{"compound": "W(CO)3(OH2) + CO dissociation channel of the isolated W(CO)4(OH2) molecule", "method": "PBE0-D3(BJ)//ωB97X-D3(BJ)", "remark": "not checked against measurements", "dissociation energy at 0 K [eV]": 2.00}